CuCr5S8 (space group F-43m)
functional: r2SCAN, with independent particles
film's extinction coefficient k at 365 nm: 1.59
film's refractive index n at 365 nm: 2.71

beta-ZnMoO4
functional: r2SCAN meta-GGA
density: 5.72 g/cm³
energy above competing phases: -26 meV/atom
cohesive energy: 5.06 eV/atom
measured: ZnMoO4 (P-1): density 4.34 g/cm³

Zr3Si2 (space group P4/mbm), spin-orbit: if heavy
functional: r2SCAN meta-GGA
phonon-limited resistivity at 300 K along the best direction in r2SCAN, with any correction for spin-orbit coupling: 31.13 μΩ cm
ratio of the highest to the lowest resistivity by direction in r2SCAN, with any correction for spin-orbit coupling: 1.15
phonon-limited resistivity at 77 K by Ziman's formula in r2SCAN, with any correction for spin-orbit coupling: 4.18 μΩ cm
rise of the phonon-limited resistivity with temperature at 300 K in r2SCAN, with any correction for spin-orbit coupling: 0.382 % per K
Drude lifetime of the electrons at 300 K in r2SCAN, with any correction for spin-orbit coupling: 11.4 fs
plasma energy in r2SCAN, with any correction for spin-orbit coupling: 3.54 eV

Li5Sc2Ti6C3 (space group R-3m)
functional: r2SCAN meta-GGA
volume: 17.0 Å³/atom

LaGdCuO4 (space group Pbcm)
functional: r2SCAN+U
shear modulus: 62 GPa
Young's modulus: 161 GPa

zircon-type ScAsO4 (space group I41/amd)
functional: r2SCAN, quasi-harmonic to first order
mean linear thermal expansion at 300 K by r2SCAN: 4.9 10⁻⁶/K
mean linear thermal expansion from 300 to 1000 K by r2SCAN: 6.2 10⁻⁶/K
mean Grüneisen parameter at 300 K by r2SCAN: 0.87
thermal pressure coefficient at 300 K by r2SCAN: 2.25 MPa/K

Hf3RuOs2 (space group P-3m1)
functional: r2SCAN meta-GGA
volume: 16.9 Å³/atom

half-Heusler TiNiSi, (111) slab, non-spin-polarized
functional: r2SCAN meta-GGA
surface energy: 2.25 J/m2